We ran HSE06 on r²SCAN geometries on an O atom (bonded to 1 Ga and 2 Zn at 1.85 to 2.01 Å) in a-InGaZnO4 at a low density of 4.75 g/cm³ (defect-free, quenched sample 8) (remark: such values missed their lab check; a learned potential made the glass) and found that its quadrupole coupling C_Q of ¹⁷O is 5.17 MHz.
When the etch step (*O)SiF3 + CF4(g) → *OCF3 + SiF4(g) (CF4 breaking the last Si-O back bond; once the site has reacted with 2 HF) on hydroxylated α-cristobalite SiO2(101) (4.9 OH/nm², single silanols) (1.63 nm² cell) is calculated with RPBE//r²SCAN+rVV10 (remark: r2SCAN+rVV10 missed its lab check on barriers), the activation barrier (from the adsorbed state) is 3.66 eV, the transition-state energy (relative to the separated reactants) is 3.92 eV, the reverse barrier (from the adsorbed products) is 3.54 eV and the overall barrier (largest rise from any state to a later one, desorption included) is 3.92 eV.